Simulation summary

rev-vdW-DF2 run on amorphous SiO₂ surface model (OH coverage = 4.1 nm⁻²), band of the bend of CH bonded to two C and Ru (mixed with the C-C stretch of CH bonded to two C and Ru; the highest in wavenumber of 3 such; 2 modes per cell) at the reacting site before the step O-H* + O-Ru(EtCp)* → (O)2Ru* + EtCpH (earlier: Ru(EtCp)(dmpd) binds at O-H and loses dmpd as Hdmpd; dmpd = 2,4-dimethylpentadienyl), slab model with a cell area of 1.5 nm² (remark: not checked against measurements; one small patch, and a learned potential made the glass) finished: IR intensity per cell from the dynamic dipole normal to the surface = 0.7 km/mol